DFT results

r²SCAN predicts that CsTiO(AsO4) (space group Pna21) has a 4p orbital population per As atom (occupied states) of 1.2, a band center ε_4p − E$_{VBM}$ of occupied As states of -4.47 eV, a 2p orbital population per O atom (occupied states) of 5.0 and a band center ε_2p − E$_{VBM}$ of occupied O states of -2.00 eV.